According to r²SCAN+rVV10, C₂Si(112̄0) surface in P3m1 (5.9-Å-thick slab) has an ionization energy of 5.2 eV.
At the DFT (r2SCAN) level, CaC2-type strontium acetylide(110) surface (11.6-Å-thick slab) shows a nearest-neighbor distance averaged over all atoms of 1.764 Å, a film thickness (nucleus to nucleus) of 8.724 Å and a smallest interatomic separation of 1.255 Å.
At the hybrid DFT (HSE06) level, a N_C center in 2H-carborundum in P6₃mc (substituted fraction x = 1/24) (remark: doubtful) shows a total spin magnetic moment of the cell of 0.297 μB and a highest spin moment of any atom of 0.005 μB.
According to WC, Pb₃Zr₂TiO₉ in Cm (remark: doubtful: it includes the strain energy of another functional's geometry) has a ΔH_f of -2.5 eV per atom.
At the WC level, the (110) surface of Mo in Im-3m (6.7 Å film) (remark: doubtful: it includes the strain energy of another functional's geometry) shows a surface energy of 3.2 J m⁻². Experimentally, Mo (bcc, Im-3m) has a mean surface energy of 2.2 J/m².
According to PET-MAD-S 1.6 (machine-learned potential), β-trigermanium tetranitride(0001) surface (4.7-Å-thick slab) has a surface energy of 2.3 J m⁻².
According to EAM (force field), the (10-11) surface of Ag in R-3m (7.4 Å film) has a surface energy of 0.7 J m⁻². In experiments on Ag (Fm-3m), the mean surface energy is 1.12 J/m² (at the melting point).
At the DFT (PBEsol) level, HfTiGe₂ in Amm2 shows a density of states within about 0.4 eV of the Fermi energy of 0.518 states/eV per atom.
According to DFT (PBE), Co₄HfZrSiGe₃ in Amm2 has a density of states within about 0.4 eV of the Fermi energy of 0.721 states/eV per atom and an enthalpy of mixing ΔH_mix from the Cmmm end members Co₄HfZrSi₄ and Co₄HfZrGe₄ of 0.127 meV/atom.
At the DFT (PBEsol) level, a Ta_Nb (q = 0) center in Li₂TaNbO₆ in R3̄ (simulation box of 40 atoms) shows a mean radial shift ⟨Δr⟩ of the defect's first neighbours (negative if inward) of 0.003 Å and a maximum host-atom displacement Δr_max of 0.007 Å.
According to revTPSS, an isolated sheet of In₂SbI (remark: doubtful) has an EA of 3.8 eV.
According to MACE-MPA-0+D3(BJ) (machine-learned potential), CsRbNi₂Cl₆ in P6̄m2 has an isotropic aggregate V_S of 1.778 km/s and a Debye temperature derived from elastic moduli of 199.3 K.